Calculated properties

Q: What does r²SCAN give for NiPtRu4 (Cmmm)?
A: The bulk modulus is 289 GPa.

Task: estimate the r²SCAN result for SnSr2O4 (Cmce) (-1% (100) biaxial strain).
Answer: energy relative to the unstrained cell 2.335 meV/atom and mean in-plane stress, positive in tension -2.569 GPa

Q: What does HSE give for Al7Ag (P4/mmm) (remark: without LO-TO splitting)?
A: The top optical phonon is 310 cm-1.

Task: estimate the GGA-PBEsol result for Ga2Te3 (Imm2) (remark: doubtful: the gap is so narrow that the bands may be crossed or inverted).
Answer: calculated smallest direct gap 0.293 eV